Q: What does WC give for In2Ga2As3Sb (R3m) (-0.75% uniaxial strain along [0001])?
A: The strain energy E_s is 0.484 meV atom⁻¹ and the uniaxial normal stress (compression negative) is -0.742 GPa.

Task: estimate the DFT-PBE result for tetragonal Ni2PCl (P-4m2) (biaxially strained by +0.8% in the (110) plane).
Answer: strain energy E_s 0.587 meV atom⁻¹ and ⟨σ_∥⟩ (tension positive) 0.791 GPa

Q: What does DFT-PBE give for a nanosheet of indium(II) telluride (biaxially strained in plane by -1%)?
A: The strain energy E_s is 1.612 meV atom⁻¹ and the average in-plane stress σ_2D (+ tensile, − compressive) is -0.556 N/m.

Q: What does PET-OMat-S (machine-learned potential) give for Mo5Ag2 (Fmmm) (-0.75% biaxial strain in the (001) plane)?
A: The strain energy E_s is 2.031 meV atom⁻¹ and the ⟨σ_∥⟩ (tension positive) is -2.722 GPa.

Q: What does PET-OMAD-S (machine-learned potential) give for orthorhombic TiTaRe2 (Pmmm) (+2% biaxial strain parallel to (010), zero out-of-plane strain)?
A: The strain energy E_s is 19.36 meV atom⁻¹ and the ⟨σ_∥⟩ (tension positive) is 9.674 GPa.

Q: What does GFN1-xTB (tight binding) give for a nanosheet of W2MoS6 (biaxially strained in plane by -0.5%)?
A: The strain energy E_s is 0.604 meV atom⁻¹ and the average in-plane stress σ_2D (+ tensile, − compressive) is -0.656 N/m.

Q: What does PBEsol+D3 give for rock salt caesium fluoride (biaxially strained by +2% in the (001) plane)?
A: The strain energy E_s is 3.684 meV atom⁻¹ and the ⟨σ_∥⟩ (tension positive) is 1.060 GPa.

Q: What does PET-OMat-S (machine-learned potential) give for monoclinic Y3Sc2InN6 (Cm) (+1.5% [100]/[010] shear strain)?
A: The strain energy E_s is 0.832 meV atom⁻¹ and the stress in shear is 1.339 GPa.

Q: What does DFT (LDA) give for triclinic Zr2Br5Cl3 (P1) (biaxially strained by -2.4% in the (010) plane)?
A: The strain energy E_s is 4.573 meV atom⁻¹ and the ⟨σ_∥⟩ (tension positive) is -1.162 GPa.

Q: What does Tersoff (force field) give for GeSi7 (Amm2) (+1% biaxial strain in the (100) plane, other dimensions held)?
A: The strain energy E_s is 2.850 meV atom⁻¹ and the ⟨σ_∥⟩ (tension positive) is 2.199 GPa.

Task: estimate the DFT-PBEsol result for orthorhombic Mg2ZnO3 (Immm) (+4.5% biaxial strain parallel to (001), zero out-of-plane strain).
Answer: strain energy E_s 43.29 meV atom⁻¹ and ⟨σ_∥⟩ (tension positive) 15.12 GPa

Q: What does DFT-PBEsol give for monoclinic GeSi3O8 (P2/m) (+3% strain along the [100] axis, no transverse cell relaxation) (remark: doubtful)?
A: The strain energy E_s is 7.957 meV atom⁻¹.

Task: estimate the MACE-MPA-0 (machine-learned potential) result for tetragonal Ba2PbSnO6 (P4/mmm) (ε_[100] = -1.5%, uniaxial).
Answer: strain energy E_s 1.829 meV atom⁻¹ and uniaxial normal stress (compression negative) -2.527 GPa

Task: estimate the GFN1-xTB (tight binding) result for Ti2CN (Pmm2) (+1.2% biaxial strain in the (100) plane).
Answer: strain energy E_s 4.299 meV atom⁻¹ and ⟨σ_∥⟩ (tension positive) 5.387 GPa

Task: estimate the GFN1-xTB (tight binding) result for monoclinic Sn2GeSi5 (Cm) (+2.4% strain along the [001] axis, no transverse cell relaxation).
Answer: strain energy E_s 4.339 meV atom⁻¹ and uniaxial normal stress (compression negative) 2.448 GPa

Q: What does DFT-PBE give for B2 rubidium bromide (ε_[110] = +0.75%, uniaxial)?
A: The strain energy E_s is 0.088 meV atom⁻¹ and the uniaxial normal stress (compression negative) is 0.103 GPa.

Task: estimate the PET-MAD-S 1.6+D3(BJ) (machine-learned potential) result for 24R-SiC (R3m) (-1.5% biaxial strain in the (0001) plane).
Answer: strain energy E_s 8.288 meV atom⁻¹ and ⟨σ_∥⟩ (tension positive) -8.907 GPa

Task: estimate the PET-OMat-S (machine-learned potential) result for orthorhombic Ni4SiGe3 (Pmn2_1) (ε_[001] = -1.5%, uniaxial).
Answer: strain energy E_s 0.840 meV atom⁻¹ and uniaxial normal stress (compression negative) -1.321 GPa

Task: estimate the GFN1-xTB (tight binding) result for rhombohedral gallium monophosphide (R-3m) (+1.5% biaxial strain parallel to (0001), zero out-of-plane strain).
Answer: strain energy E_s 4.096 meV atom⁻¹ and ⟨σ_∥⟩ (tension positive) 1.755 GPa

Q: What does MACE-MPA-0 (machine-learned potential) give for hexagonal W3AlC2 (P6_3/mmc) (biaxially strained by +1.5% in the (0001) plane)?
A: The strain energy E_s is 6.202 meV atom⁻¹ and the ⟨σ_∥⟩ (tension positive) is 5.288 GPa.

Q: What does EAM (force field) give for tetragonal Fe6PtNi (P4/mmm) (ε_[100] = -1%, uniaxial)?
A: The strain energy E_s is 0.790 meV atom⁻¹ and the uniaxial normal stress (compression negative) is -2.194 GPa.

Task: estimate the MACE-MPA-0 (machine-learned potential) result for FeB-type TiSi (Pnma) (-1.5% biaxial strain in the (010) plane).
Answer: strain energy E_s 5.704 meV atom⁻¹ and ⟨σ_∥⟩ (tension positive) -4.290 GPa

Task: estimate the rVV10 result for trigonal Pt3S4Se2 (P-3m1) (biaxially strained by +1.5% in the (0001) plane).
Answer: strain energy E_s 4.888 meV atom⁻¹ and ⟨σ_∥⟩ (tension positive) 2.609 GPa

Task: estimate the DFT-PBE result for hexagonal CoPtCu6 (P-6m2) (+1.5% biaxial strain parallel to (0001), zero out-of-plane strain) (remark: doubtful).
Answer: strain energy E_s 5.654 meV atom⁻¹

Task: estimate the DFT-PBE result for stannite copper cadmium tin selenide (biaxially strained by +1% in the (001) plane).
Answer: strain energy E_s 0.544 meV atom⁻¹

Task: estimate the optB88-vdW result for CaCu5-type YCu5 (biaxially strained by -1% in the (0001) plane).
Answer: strain energy E_s 1.907 meV atom⁻¹ and ⟨σ_∥⟩ (tension positive) -1.944 GPa

Q: What does PET-OMAD-S (machine-learned potential) give for a nanosheet of Hf3Se5Te (+1.6% uniaxial strain along the shortest lattice vector)?
A: The strain energy E_s is 1.746 meV atom⁻¹ and the uniaxial membrane stress (negative in compression) is 0.875 N/m.

Q: What does GFN1-xTB (tight binding) give for tetragonal InAlP2 (P-4m2) (biaxially strained by +1% in the (001) plane)?
A: The strain energy E_s is 1.237 meV atom⁻¹ and the ⟨σ_∥⟩ (tension positive) is 0.824 GPa.

Task: estimate the SevenNet-l3i5 (machine-learned potential) result for orthorhombic TiNbO4 (Cmmm) (+4.5% [001]/[010] shear strain).
Answer: strain energy E_s 6.241 meV atom⁻¹ and stress in shear 3.846 GPa

Q: What does AM05 give for hexagonal NaSnP (P6_3mc) (biaxially strained by +3% in the (10-10) plane)?
A: The strain energy E_s is 8.249 meV atom⁻¹ and the ⟨σ_∥⟩ (tension positive) is 1.792 GPa.

Q: What does MACE-MPA-0 (machine-learned potential) give for PtCu3 (C2/m) (-1.5% biaxial strain in the (100) plane)?
A: The strain energy E_s is 5.788 meV atom⁻¹ and the ⟨σ_∥⟩ (tension positive) is -4.928 GPa.

Q: What does DFT (r2SCAN) give for trigonal Cd5ZnS3Se3 (P3m1) (biaxially strained by -0.5% in the (0001) plane)?
A: The strain energy E_s is 0.481 meV atom⁻¹ and the ⟨σ_∥⟩ (tension positive) is -0.447 GPa.